Calculated properties

Crystal  Symmetry  Case  Functional  Remark  Result
Zn4Ag3Rh(110) surface  P4/mmm  8.6 Å slab  HISS  doubtful  density of states within about 0.2 eV of the Fermi energy 0.337 states/eV per atom
Zn3Au4Sc  P4/mmm  point defect V_Au⁰, 32-atom cell, chemical potentials of the pure elements  r2SCAN  -  formation enthalpy 0.73 eV
YBa2S3  -  film, in (010) orientation,, thickness: approx. 13 Å, indexing: ordered cell, substitution: Se for outermost S  HSE06  -  density of states within about 0.2 eV of the Fermi energy 0.340 states/eV per atom
MoWVGe6(100) surface  Fmm2  7.0 Å slab  WC  -  vacuum work function 4.33 eV
Cd6HgS5Se2  R3m  neutral S vacancy (site 2 of 5), 42-atom cell, from the pure elements  LDA  doubtful: it includes the strain energy of another functional's geometry  formation enthalpy 3.24 eV
NiAu2  -  (001) film, about 13 Å thick  PBEsol  -  cell parameter a 2.828 angstrom; lattice constant b 9.360 angstrom; mean NN distance 2.554 angstrom; vertical height h between the lowest and highest atoms 11.95 angstrom
Zr2Hf2C3  P-1  point defect V_Zr⁰, 28-atom cell, chemical potentials of the pure elements  PBEsol  -  formation enthalpy 5.93 eV
Ge11Si  C2  point defect As_Si, 1 in every 4 substituted  r²SCAN+rVV10  doubtful  substitutional energy 0.48 eV
RuMo2V3(110) surface  P4/mmm  4.3 Å slab  MS0  doubtful: it includes the strain energy of another functional's geometry  specific surface energy 3.01 J/m^2
HgCdBeS3  P3m1  -  MACE-MPA-0 (machine-learned potential)  -  softest optical mode frequency at q = 0 (negative if unstable) 27.28 cm^-1
K2SrSnBr6  R3  -  DSH  -  computed widest gap in the density of states around E_F 5.476 eV; computed energy separation between the highest filled and lowest empty states 5.476 eV
ZnSn2O3  Pmn21  point defect V_Zn⁰, supercell of 24 atoms  vdW-DF-C09  -  computed widest gap in the density of states around E_F 0.376 eV; computed energy separation between the highest filled and lowest empty states 0.000 eV
BiNaK2  P63/mmc  point defect V_Bi⁰, supercell of 32 atoms  r2SCAN  -  average outward displacement of the defect's nearest neighbors 0.081 angstrom; maximum host-atom displacement 0.152 angstrom
Pt6NbTi  P4/mmm  -  MACE-MPA-0 (machine-learned potential)  -  cell volume per atom 15.7 Å³ per atom
SnAgMg  I4/mmm  point defect B_i⁰, supercell of 30 atoms  LDA  -  density of states within about 0.4 eV of the Fermi energy 0.358 states/eV per atom
V2NiCu  P4/mmm  neutral Cu-on-Ni antisite, 36-atom cell  r2SCAN  -  density of states within about 0.4 eV of the Fermi energy 0.968 states/eV per atom
Sc4CN(010) surface  C2/m  8.1 Å slab  r²SCAN+D3(BJ)  -  density of states within about 0.2 eV of the Fermi energy 0.859 states/eV per atom
ScHf2Zr3N6  C2/m  (010) surface, 4.8 Å film  SOGGA  doubtful: it includes the strain energy of another functional's geometry  specific surface energy 3.39 J/m^2
Sn2SiGe2  P1  neutral Si vacancy (next to 3 Ge and 1 Sn), 30-atom cell  HSEsol  -  density of states within about 0.4 eV of the Fermi energy 0.141 states/eV per atom
In2Cu2Sb(100) surface  C2/m  8.6 Å slab  LDA  doubtful: it includes the strain energy of another functional's geometry  specific surface energy 0.62 J/m^2
Al2HfSc4(0001) surface  R-3m  21.8 Å slab  LDA  doubtful: it includes the strain energy of another functional's geometry  specific surface energy 1.35 J/m^2
CaLa2InO  P2/m  Pb substituting for In, 1 in 6  HSE06  -  density of states within about 0.4 eV of the Fermi energy 0.457 states/eV per atom
IrCa6Sr2  Fm-3m  -  r²SCAN+SOC  doubtful: it includes the strain energy of another functional's geometry  formation enthalpy -0.14 eV/atom
GaFeHf4(101) surface  P4/mcc  8.3 Å slab  PBEsol  -  computed energy gap 0.00 eV
TiMoS4  P-6m2  -  r²SCAN+D3(BJ)  doubtful: the average over energy may be far from the value at the Fermi level itself, and can even change the other way  density of states within about 0.4 eV of the Fermi energy 0.270 states/eV per atom
Al4CuPdSc2  Amm2  point defect Nb_Sc (next to 10 Al and 3 Cu), 1 in every 8 substituted  vdW-DF3-opt1  -  density of states within about 0.4 eV of the Fermi energy 0.417 states/eV per atom
CsBC2F8(010) surface  P21/m  3.8 Å slab  HSE06  -  specific surface energy 0.08 J/m^2
Pd2LaGeSb  Cmme  point defect Sn_Ge, 1 in every 6 substituted  HSE06  -  density of states within about 0.4 eV of the Fermi energy 0.339 states/eV per atom
Cr3Ta4C7  R3  point defect F_C (site 3 of 3), with 7.14% fluorine  PBEsol  -  density of states within about 0.4 eV of the Fermi energy 0.496 states/eV per atom; near-E_F spin polarization 15.76 %; total spin moment per cell 7.126 Bohr magnetons; largest local magnetic moment (spin contribution) 1.531 Bohr magnetons
La2GeI2  R-3m  point defect Te_I, with 25% tellurium  LDA  -  computed energy separation between the highest filled and lowest empty states 0.000 eV
Bi2Te3  -  point defect V_Te⁰ (site 3 of 3) in a sheet, supercell of 30 atoms  r2SCAN  -  valence band maximum below the vacuum level 4.95 eV
Rh8WV3  C2/m  -  PET-MAD-S 1.6 (machine-learned potential)  -  K_0 223 GPa